Ag7Au2Cu (space group Pm)
functional: DFT-r2SCAN
remark: doubtful: the cell and its end members may not have kept one structure
mixing enthalpy with respect to P2/m Ag$_9$Cu and P2/m Au$_9$Cu: -35.88 meV atom⁻¹